Simulation summary

| crystal | symmetry | theory | result |
|---|---|---|---|
| PtPdTe₃Se | Cm, no. 8 | revTPSS | theoretical band gap 0.00 eV |
| La₃AgN₃ | P4/mmm, no. 123 | vdW-DF | D(E) averaged from about 0.2 eV below to about 0.2 eV above EF 0.422 states/eV per atom |
| AgCuAl₂S₄ | I4̄2m, no. 121 | PET-OMAD-S (machine-learned potential) | G_Hill 25.95 GPa; VRH Young's modulus 70.26 GPa; second-order elastic constant C11 101.9 GPa; second-order elastic constant C12 71.31 GPa; second-order elastic constant C13 68.03 GPa; second-order elastic constant C33 101.7 GPa |
| Sr₂Ru₄Ge₂AsP | Amm2, no. 38 | DFT-PBEsol | D(E) averaged from about 0.4 eV below to about 0.4 eV above EF 0.464 states/eV per atom |